DFT results

Ni3Si (nickel silicide) in Pm-3m, no. 221, germanium diffusing by the vacancy mechanism, Ge substituting for Ni together with an Ni vacancy as the initial state, whose lowest-energy solute-vacancy complex places Ge on an Si site
functional: RPBE on r2SCAN geometries
remark: the same calculation in r2SCAN missed its lab check; an upper bound
diffusion activation energy at constant vacancy concentration: 0.62 eV

vacuum-separated ZrO2 (010) slab containing 6 cation planes and constructed from the non-centrosymmetric orthorhombic structure (space group Pca2_1), 2×1 surface cell, polar axis c, bare, 1 Sr on the Zr sublattice and 1 O vacancy per 54 Å² cell, defects in the middle layers
functional: r2SCAN+rVV10
remark: not checked against measurements; the k-mesh can miss a band edge
IE (higher-E_vac face): 7.99 eV
ionization potential (IP) at the face with the lower vacuum level: 6.80 eV
electron affinity of the surface with the higher vacuum level: 4.68 eV
electron affinity E_ea of the termination with the lower vacuum energy: 3.49 eV
calculated electronic band gap (counting any surface states): 3.3 eV

C-type Y2O3, interstitial cobalt
functional: HSE
nearest-neighbour Co–O distance, charge state -2: 1.84 Å

W on Zn's site near the interface of amorphous Al2O3 on amorphous InGaZn4O7, 0.0 Å into the amorphous Al2O3 from interface 1
functional: r²SCAN
remark: one site in one model; one charge is only metastable; the same calculation in HSE06 missed its lab check
(+3/+2) charge transition level above the VBM of amorphous InGaZn4O7: 2.10 eV
(+2/+1) charge transition level above the VBM of amorphous InGaZn4O7: 1.71 eV

aqueous oxidation of the Si-Ge bond of SiH2-Ge on an edge of a ten-atom cage cut from silicon and capped with H, as on a (100) face, with Si elsewhere (a cluster model of SiGe) by H2O2, 3 additional explicit water molecules, 1 M etchant, stepwise oxidation
functional: ωB97M-V/C-PCM//B3LYP-D4
remark: this method missed its lab check; in ωB97M-V/SMD it lies below a neighboring minimum, so is no barrier from that side
G(TS1) − ΣG(isolated reactants) at 25 °C (Si–O bond formation and 2 H transfers): 104.0 kJ/mol

one adsorbed In atom on an Ag(100) substrate
functional: transition-state theory on RPBE with r2SCAN+rVV10's prefactor
remark: the same calculation in r2SCAN+rVV10 missed its lab check on barriers; the prefactor is assumed, and may be tenfold off
adatom-surface atom exchange rate per path at 25 °C: 120000 s⁻¹
adatom-surface atom exchange rate per path at 100 °C: 3.4e+06 s⁻¹
adatom-surface atom exchange rate per path at 250 °C: 1.6e+08 s⁻¹
adatom-surface atom exchange rate per path at 400 °C: 1.3e+09 s⁻¹

Si, platinum at a substitutional site paired with sulfur at a substitutional site, charge 0, spin 1, about C3v symmetry, nucleus: Si with 4 Si at 2.35 to 2.36 Å, 6.05 Å from the atom with the most spin, mean of 3 alike
functional: HSE
remark: the ground state is unsure; sensitive to the k-mesh
spin-up minus spin-down electron count in the atom's Voronoi cell: 0.012 electrons
s-orbital spin population in the atom's PAW sphere: 0.001 electrons
l = 1 component of the spin population in the atom's PAW sphere: 0.005 electrons

GaAl3P4 (gallium aluminum phosphide) in P-43m, no. 215, silver replacing aluminum, ordered alloy
functional: r2SCAN with HSE06 band edges
remark: less sure for a partly filled d or f shell; may be too deep
(+/0) CTL above the VBM: 0.29 eV
(+/0) CTL below the CBM: 2.01 eV

Mo in Im-3m, no. 229, defect pair of tungsten and off-center fluorine, each replacing one molybdenum atom,, cell with 108 lattice sites, actual separation 3.80 Å, nominal site separation 4.46 Å, 2 bridging host atoms, F 5-fold coordinated to Mo
functional: r²SCAN
d_min(F-Mo): 2.18 Å
displacement of F from the ideal lattice site: 1.05 Å

a-GaZnO (Ga:Zn = 1:1), O atom (neighbours Ga at 1.83 Å (which has 4 O), Ga at 1.84 Å (4 O), Ga at 1.93 Å (4 O); 3.35 Å from the defect) at an O vacancy holding one H (charge +1; as H on metal; the missing O was bonded to 1 Ga and 2 Zn; nearest metals Zn at 1.7 Å, Zn at 2.0 Å, Ga at 2.9 Å, Ga at 3.0 Å and Ga at 3.4 Å)
functional: r2SCAN ΔSCF
remark: not checked against measurements; a learned potential made the glass; without the cell's charged background, about 0.2 eV higher per unit of positive charge
ΔE_B(O 1s) with respect to the pristine-film O average: 0.58 eV

near-interface carbon interstitial in Al2O3/4H-SiC(0001), 4.4 Å into the amorphous Al2O3 from interface 2, the C face, (000-1), of 4H-SiC against Al2O3, bonded to 1 Al + 2 O at charge +2, bonded to 3 Al + 1 O at charge -2, Fermi level at the VBM of 4H-SiC, against graphite
functional: HISS
remark: one site in one model; includes a wider rearrangement of the stack; the defect moves or rebonds away from this site; not checked against measurements
ΔE_f, charge state -2: 9.24 eV

CH on Al/Co-terminated CoAl(110) with 14.3 preadsorbed Al atoms/nm², simulation cell of 0.91 nm² in the surface plane
functional: optB88-vdW//rev-vdW-DF2
remark: the same calculation in rev-vdW-DF2 missed its lab check on clean surfaces; the surface itself rearranges
E_form using CH4 gas and H2 gas as references: 0.69 eV
E_ads − E_ads(clean surface), positive if weaker: -0.24 eV

Si vacancy with added 2 H near the interface of SiO2 on the polar faces of 4H-SiC, distance from interface 1 0.7 Å, within 4H-SiC, (0001) Si-face in contact with SiO2
functional: HISS
remark: one site in one model; includes a wider rearrangement of the stack; its rebonding leaves an atom further out short of a bond; a broken-symmetry spin state; not checked against measurements
energy released on binding 2 free H atoms at constant charge -1: 8.49 eV

bond-cleaving attack of HF, accompanied by HCl, on the Si–N bond of the Si3N4 cluster model Si(OH)2F-NHSiH3 in water, 1 M pre-complexed etchant, +3 explicit H2O, associative route
functional: ωB97M-V/SMD//B3LYP-D4
remark: this method missed its lab check
electronic energy of the pre-reaction complex with respect to the separated reactants: -51.7 kJ/mol
ΔE_elec of TS1 (Si-F formation) vs. separated reactants: -44.3 kJ/mol
adduct-intermediate electronic energy measured from the reactants at infinite separation: -112.9 kJ/mol
electronic energy of TS2 (Si-N bond cleavage) relative to the separated reactants: -84.5 kJ/mol
ΔE_elec of the product complex vs. separated reactants: -143.1 kJ/mol

pseudomorphic Si0.5Ge0.5 layer on the Si(001) substrate, Ge atom (bonded to 3 Si at 2.40 to 2.49 Å; 2.1 Å from the defect's centre; 7.8 Å into the Si0.5Ge0.5 from the other interface) at a Si vacancy (charge -1; spin moment 1 μB; 7.7 Å into the Si0.5Ge0.5 from the interface) in a stack
functional: PBEsol ΔSCF on HSE06 geometries
remark: atoms' shifts narrowly missed their lab check; one small model of the interface
contribution of initial-state effects to the germanium 2p XPS shift compared with the same atom without the defect: -0.53 eV
final-state contribution to the Ge 2p core-level shift relative to the same atom without the defect: -0.21 eV

Sr-doped rocksalt Zn0.67Mg0.33O with 16.7% of the cation sites substituted, unstressed, disorder represented by a single Zn24Mg16Sr8O48 quasirandom cell
functional: DFT-LDA
remark: not checked against measurements
lattice constant a: 4.394 Å